DFT results

At the HSE level, Ti4MoCu3 in P4mm shows a heat of formation of 0.07 eV atom⁻¹.